Computed values

Compound	Space group	Functional	Remark	Result
hexagonal hafnium mononitride	P6$_{3}$/mmc	revPBE	doubtful: it includes the strain energy of another functional's geometry	E − E$_{rocksalt}$ 340.3 meV/atom
InGa4AlN6	P3m1	PBEsol	-	calculated minimum direct energy gap 1.016 eV